DFT results

Formula	Space group	System	Functional	Remark	Principal ¹¹B hyperfine coupling constant of smallest magnitude [MHz]	Boron-11 HFC principal value (second largest in magnitude) [MHz]	¹¹B hyperfine tensor eigenvalue of largest magnitude [MHz]	Part of the ¹¹B hyperfine constant a_iso due to core-electron spin polarization [MHz]
c-BN	-	Cu on B's site, charge +1, spin 3/2, about Td symmetry, nucleus: B with 4 N at 1.56 to 1.57 Å, 3.62 Å from the atom with the most spin, mean of 6 alike	HSE06	in a test radical the isotropic part was over 25% off the all-electron value	0.41	-0.60	-0.81	0.02
beta-Si3N4	P63/m	B on Si's site next to Ge on Si's site, charge 0, spin 1/2, about Cs symmetry, nucleus: B with 4 N at 1.58 to 1.69 Å, part of the defect, 1.69 Å from the atom with the most spin	HSE06	in a test radical the isotropic part was over 25% off the all-electron value	-11.2	-16.0	-17.1	1.68
sinoite (disilicon dinitride oxide)	-	O–B complex (O(N)–B(Si)), charge +1, spin 1/2, about C1 symmetry, nucleus: B with 1 O at 1.35 Å and 2 N at 1.44 to 1.55 Å, part of the defect, 1.55 Å from the atom with the most spin	HSE06	in a test radical the isotropic part was over 25% off the all-electron value	-16.7	-23.5	-26.7	1.95